First-principles data

At the LAK with a full core hole on r2SCAN geometries level, an O atom (of a hydroxyl; neighbours Zn at 1.90 Å (which has 4 O), In at 2.14 Å (5 O); H at 0.972 Å; 0.97 Å from the defect) at interstitial H (charge +1; as a hydroxyl; nearest metals Zn at 2.5 Å, In at 2.7 Å, Zn at 3.0 Å, Zn at 3.1 Å and Ga at 3.4 Å) in InGaZnO4 (amorphous, low density, 5.24 g/cm³) (1 eV broadening, energies calibrated against the measured ZnO peak) (remark: such values missed their lab check; a learned potential made the glass; includes a lasting rearrangement of the glass) shows a X-ray absorption onset E_onset at the O K edge (0.25 Mb criterion) of 533.29 eV, an O K-edge XAS centroid (528–548 eV) of 539.12 eV, a photon energy of the 1st of 2 absorption maxima at the oxygen K edge of 537.5 eV and an O K-edge NEXAFS peak energy (2nd peak out of 2) of 545.2 eV.